First-principles data

With optB88-vdW//rev-vdW-DF2, we obtain for the reaction Co(iPr-amd)2(g) + 3/2 Al(CH3)2Cl(g) → CoAl(s) + 1/2 AlCl3(g) + 17/6 CH3CHCH2(g) + 2 CH3CN(g) + 2 HCN(g) + 9/2 CH4(g) (iPr-amd: N,N'-diisopropylacetamidinate) (remark: this method missed its lab check, putting depositions too far uphill) an electronic reaction energy of 3.08 eV, a reaction free energy with each gas at 1 bar (200 °C) of -4.41 eV, a reaction free energy with each gas at 1 bar (300 °C) of -5.81 eV and a reaction free energy with each gas at 1 bar (400 °C) of -7.19 eV.
With r2SCAN+rVV10, we obtain for a CuInP2S6-type monolayer of CuInP2S6 (uniform polarization reversal at fixed lattice, starting with the dipole pointing up, s is the path length over all atoms) (remark: not checked against measurements) a height of the mobile cation above the layer's middle at s = 0.27 Å of 1.13 Å, a height of the mobile cation above the layer's middle at s = 0.56 Å of 0.87 Å, a height of the mobile cation above the layer's middle at s = 0.88 Å of 0.59 Å, a height of the mobile cation above the layer's middle at s = 1.14 Å of 0.36 Å, a height of the mobile cation above the layer's middle at s = 1.38 Å of 0.18 Å and a height of the mobile cation above the layer's middle at s = 1.79 Å of 0.00 Å.
With r2SCAN, we obtain for Cu at the Σ5(001) twist GB in fcc Rh (substituting for Rh, 1.38 solute atoms per nm²) a shortest Cu-Rh distance of 2.45 Å, a Bader charge of the Cu solute of 0.21 e and an expansion normal to the boundary, relative to the clean one of -0.02 Å.
With scalar-relativistic LDA, we obtain for an isolated neutral Cu–Os atom pair (lowest electronic state found, relative to the separate atoms) (remark: not checked against measurements) an interaction energy (0.8 Å apart) of 423.1 eV and an interaction energy (0.9 Å apart) of 248.2 eV.
Calculations on SiH3OC(CF3)(CHC(CF3)(O)) adsorbed on the Ir (211) facet with detailed balance with unit sticking on r2SCAN+rVV10//rev-vdW-DF2 (remark: the same calculation in rev-vdW-DF2 missed its lab check on binding energies; some starts fell apart, so it may be short-lived) yield a log10 of the desorption rate constant in s⁻¹ (200 °C) of -15.1, a log10 of the desorption rate constant in s⁻¹ (300 °C) of -9.1 and a log10 of the desorption rate constant in s⁻¹ (400 °C) of -4.9.
With r2SCAN, we obtain for interstitial O in non-crystalline InGaZnO4 (at a site where it rests at charge 0 as a peroxide ion, with O bonded to Ga at 1.95 Å, In at 2.29 Å, and O bonded to Ga at 1.90 Å, Zn at 1.97 Å, Fermi level at the conduction band minimum, against ½O2) (remark: a learned potential made the glass; not checked against measurements, and a related check on crystals missed; a single hole may be bound too weakly; one site in one model) a formation energy (charge -1) of 0.42 eV.
With r2SCAN+rVV10, we obtain for the reaction Zr* + 4 F* + 3 HCl(g) → Zr vacancy + ZrFCl3(g) + 3 HF(g) at a top Zr atom (originally bonded to already come out onto the surface, 6.4 Å from its site, and has 6 F) on F-covered monoclinic ZrO2(-111), 18.0 F atoms/nm² (in a rebuilt form of the surface, 1.33 nm² cell) (remark: this method missed its lab check on which materials etch; the surface has many rebuilt forms, and lower ones may exist; the surface is metastable, as it has a lower form) an overall reaction energy per atom removed of 3.12 eV.
Calculations on gaseous ZnFI⁻ (doublet, anion of: fluoroiodozinc) with ωB97X-D3(BJ) yield a Zn-F distance of 1.867 Å, a Zn-I distance of 2.635 Å and a F-Zn-I angle of 118 degrees.
Calculations on a substitutional N atom in the top layer of Mo(111) (N relaxes off the site) with RPBE on rescaled rev-vdW-DF2 geometries (remark: the same calculation in rev-vdW-DF2 missed its lab check on pure metals) yield a substitution energy (N taken from gaseous NH3 minus 3/2 H2, Mo returned to solid Mo) of 0.13 eV and a segregation energy (from the like site 5.2 Å deep, negative if this site is favored) of -2.71 eV.
With CCSD(T)//ωB97X-D3(BJ), we obtain for the gas-phase dissociative ionization e⁻ + BCl2I → BClI⁺ + Cl + 2 e⁻ (remark: not checked against measurements) a thermochemical threshold energy at 0 K of 11.97 eV.
With r2SCAN, we obtain for nitrogen in an interstitial position (N_i) in α-alumina (charge -1, C1 symmetry, local vibrational mode: the highest of 2, mainly a stretch of O-N) (remark: its lab check passed, but had no case like this) an isotope shift of the harmonic wavenumber (¹⁵N in place of ¹⁴N at the defect's N) of -12.6 cm-1 and an isotope shift of the harmonic wavenumber (¹⁸O in place of ¹⁶O at an O 1.49 Å from the defect's N) of -29.2 cm-1.
Calculations on polar o-Hf0.5Zr0.5O2 with 3.12% of the cations replaced by Ca and 1.56% of the O sites left vacant as compensation ((111) film at -3% biaxial strain, one quasi-random Zr16Hf15CaO63 cell, uniform polarization reversal with the polar and spacer layers swapping roles) with r2SCAN+rVV10 (remark: this method missed its lab check; real films switch at far lower fields) yield an intrinsic coercive field from the path's steepest slope (forward) of 9.4 MV/cm and an intrinsic coercive field from the path's steepest slope (backward) of 6.1 MV/cm.
Calculations on the etch step (*Si)3Si(CH3) + H2O(g) + H2O(g) → (*Si)2Si(CH3)(OH) + *SiH + H2O(g) (H2O breaking the Si-Si back bond, with a second H2O as the proton's relay) on silicon (111) with a full monolayer of CH3, one on each top-layer atom (1.15 nm² cell) with RPBE//r2SCAN+rVV10 (remark: r2SCAN+rVV10 missed its lab check on barriers; a higher saddle may lie on the way; the saddle covers only a later part of the step) yield an activation barrier (from the adsorbed state) of 4.74 eV and a transition-state energy (relative to the separated reactants) of 4.65 eV.
Calculations on the reaction cyclo[CH2CH2CH2CHCHCH]* → chd* + H* on Mo/N-terminated β-Mo2N(001) (chd: 1,3-cyclohexadiene) with harmonic transition-state theory on rev-vdW-DF2 (remark: this method missed its lab check on barriers) yield a log10 of the forward rate constant in s⁻¹ (200 °C) of 10.1, a log10 of the forward rate constant in s⁻¹ (300 °C) of 10.7, a log10 of the forward rate constant in s⁻¹ (400 °C) of 11.1 and a log10 of the backward rate constant in s⁻¹ (300 °C, per site at unit coverages) of 6.3.
With r2SCAN+rVV10, we obtain for SiH2Cl2 adsorbed on bare Co(0001) (coverage 1.19 per nm², reacted: split into SiCl2 (on Co) and 2 × H (on Co), 2 Si-H bonds opened) a shortest bond from adsorbate Si to surface Co of 2.20 Å and a shortest bond from adsorbate H to surface Co of 1.65 Å.
With scalar-relativistic PBE0, we obtain for an isolated neutral B–C atom pair (lowest electronic state found, relative to the separate atoms) (remark: not checked against measurements) an interaction energy (0.6 Å apart) of 58.84 eV, an interaction energy (0.7 Å apart) of 35.87 eV, an interaction energy (0.8 Å apart) of 19.96 eV, an interaction energy (0.9 Å apart) of 9.481 eV, an interaction energy (1 Å apart) of 3.044 eV and an interaction energy (1.1 Å apart) of -0.928 eV.
Calculations on an unsupported 6-cation-layer HfO2 (001) slab cleaved from the tetragonal P42/nmc phase (indexed on a 3.6 × 3.6 × 5.2 Å cell, with 2 HCl taken up on each face per 25 Å² cell) with r2SCAN+rVV10 (remark: not checked against measurements; sensitive to the arrangement of H; the k-mesh can miss a band edge) yield an electron affinity (from the bulk band edge, mean of both faces) of 4.03 eV.
With LAK on r2SCAN geometries, we obtain for an O atom (bonded to 2 In and 1 Ga; 3.70 Å from the defect) at an O vacancy holding one H (charge +1; as H on metal; the missing O was bonded to 2 In and 2 Zn; nearest metals In at 2.0 Å, Zn at 2.2 Å, In at 2.3 Å, Zn at 2.6 Å and In at 3.4 Å) in amorphous In-Ga-Zn oxide (In:Ga:Zn = 4:2:3) (remark: such values missed their lab check; a learned potential made the glass) a quadrupole coupling C_Q of ¹⁷O of -3.51 MHz.
Calculations on a Ge dangling bond (backed by two Si and one Ge) near the interface of SiO2 on relaxed Si0.25Ge0.75(001) (1.4 Å into the Si0.25Ge0.75 from interface 1, total charge +1, reaction: Ge-H + H in a bond of the channel → bare Ge + H2) with HISS (remark: one path at one site in one model; the same calculation in HSE06 missed its lab check) yield a reverse barrier of 0.96 eV.
Calculations on electron ionization of gaseous Mo(CO)5(PF3) with neutral loss of Mo(CO)4(PF3) to leave CO⁺ and 2 free electrons with PBE0-D3(BJ)//ωB97X-D3(BJ) (remark: not checked against measurements) yield a thermochemical threshold energy at 0 K of 15.76 eV.
Calculations on the gas-phase dissociative electron attachment e⁻ + InMe2(NMe2) → InMe2⁻ + NMe2 with ωB97M-V//ωB97X-D3(BJ) (remark: not checked against measurements) yield a thermochemical threshold energy at 0 K of 1.46 eV.
Calculations on an O vacancy (charge +1; the missing O was bonded to 2 In and 1 Ga; nearest metals Ga at 1.6 Å, In at 2.0 Å, Zn at 3.2 Å, Zn at 3.3 Å and In at 3.3 Å) in In-Ga-Zn oxide (amorphous, 5:1:6 metal atomic ratio) with HSE06 (remark: not checked against measurements; a learned potential made the glass) yield an energy relative to the mean of the two neighbouring charge states (positive if this form is never stable) of 0.26 eV.
Calculations on the reaction O-Hf(MeCp)2(OMe)* + H2O + H2O → O-Hf(MeCp)2(OH)* + MeOH + H2O (co-reactant's ligand exchange; following O-H* + Hf(MeCp)2Me(OMe) → O-Hf(MeCp)2(OMe)* + CH4; the grafted Hf is bonded to one O of the surface) on OH-terminated α-cristobalite SiO2(101), 4.9 single SiOH/nm² (1.63 nm² cell) with r2SCAN+rVV10 yield a length of the new Hf-O bond in the product of 1.96 Å.
With r2SCAN, we obtain for Al0.67Sc0.33N, layered hexagonal, buckling suppressed by constraint, B dopant on 16.7% of cation sites (clamped to the wurtzite phase's (0001) plane at +2% biaxial strain, one quasi-random Al24Sc16B8N48 cell) (remark: not checked against measurements) a lattice constant a of 3.285 Å and a lattice constant c of 4.661 Å.